NbGeSb (P4/nmm), (100) surface, 7.4 Å film / PBEsol / calculated band-gap energy: 0.00 eV
Ti, (10-10) film, about 11 Å thick, with Al for the outermost Ti / PBE / mean NN distance: 2.637 angstrom / thickness t measured between outermost atomic centres: 9.088 angstrom / dNN between a substituted site and the rest of the film: 2.667 angstrom
RuCoSi2Sb2 (R3m) / SevenNet-l3i5 (machine-learned potential) / elastic tensor component C44: 34.12 GPa
Pt3Se4Te2(100) surface (C2/m), 13.4 Å thin film / PBE / workfunction: 5.26 eV